First-principles data

crystal  space group  system  functional  V/N [A^3/atom]
VSnS3Se  Ima2  -1% biaxial strain in the (001) plane  DFT (PBEsol)  21.4